Formula & Theory & Remark & Thermodynamic threshold (T = 0 K) [eV] \\
\hline
e + Ru(NH2) → Ru+ + NH2- + e (ion-pair production, gas phase) & r2SCAN-D4//ωB97X-D3(BJ) & not checked against measurements; an atom's spin-orbit lowering may be too small & 9.67 \\